Simulation summary

Formula	Space group	Case	Functional	Absolute Seebeck coefficient S(T = 600 K) at doping level N = 1e+18 cm⁻³ [uV/K]	Absolute Seebeck coefficient S(T = 600 K) at doping level N = 1e+19 cm⁻³ [uV/K]	Absolute Seebeck coefficient S(T = 600 K) at doping level N = 1e+20 cm⁻³ [uV/K]	Absolute Seebeck coefficient S(T = 600 K) at doping level N = 1e+21 cm⁻³ [uV/K]
ZrBeSi	P6_3/mmc	holes	HSE06 + spin-orbit coupling	-16	-15	-8	43
BaLaAgTe2Se	Cmcm	electrons	r²SCAN + spin-orbit coupling	-527	-331	-151	-44